Simulation summary

Within r2SCAN with HSE06 band edges, the oxygen self-interstitial (O$_{\mathrm{i}}$) in rhombohedral Ag$_3$BO$_3$ [R$\bar{3}$c] (remark: further charges may be stable) is found to have an E$_{ZPL}$ (electron capture, initial charge -1) of 0.93 eV, a Franck-Condon shift d$_{FC}$ for capture of an electron by a center of charge -1 of 0.80 eV, a mean phonon energy of the q → q − 1 electron-capture transition with q = -1 of 56 meV and a classical electron capture barrier ΔE$_b$ (initial charge -1) of 0.01 eV.
Within r2SCAN+rVV10, a (001)-oriented monoclinic SiS$_2$ surface [P2$_1$/c] (terminated by 2 S, with S beneath) is found to have a change in distance of the outermost S atoms from the slab midplane on relaxation of 0.08 Å.
Within r²SCAN, a neutral barium vacancy defect (VBa) in orthorhombic BaNb$_2$O$_6$ [Pbam] (in the barium-rich limit) is found to have an E$_f$ of 10.48 eV.
A self-localized electron in monoclinic Y$_2$O$_2$(O$_2$) [C2/m] was studied in r²SCAN, where its trapping energy equals 2.85 eV, its energy level below the conduction band minimum equals 4.46 eV, its lattice deformation energy equals 1.61 eV and its migration barrier equals 0.86 eV.
Within r2SCAN with HSE06 band edges, a fluorine substitutional on oxygen (FO) in orthorhombic TiSn$_7$O$_{16}$ [Immm] (at fractional coordinates (0, 0.19, 0.12), position 8l) (remark: further charges may be stable) is found to have a full width at half maximum of the emission band at 300 K for hole capture at charge 0 of 0.62 eV.
Within r2SCAN+rVV10, a (10$\bar{1}$2)-oriented trigonal SrCd$_2$As$_2$ surface [P$\bar{3}$m1] (terminated by a half-occupied layer of Sr, with Cd beneath) is found to have a change in distance of the outermost Sr atoms from the slab midplane on relaxation of -0.14 Å.
Within HSE06, the vacancy–fluorine complex (Vac$_{\mathrm{In}}$–F$_{\mathrm{i}}$) in cubic In$_2$O$_3$ (remark: v_In–F_i(-2) can rearrange into a lower defect; the host may rearrange around v_In–F_i(-2); v_In–F_i can rearrange into a lower defect) is found to have a total spin moment for q = -2 of 0 μ_B.
Within HSE06, a (11$\bar{1}$)-oriented monoclinic Cu$_2$ZnSiTe$_3$S surface [Cm] (Cu-terminated, with Te beneath, from the bulk band edges) is found to have an electron affinity of 4.46 eV.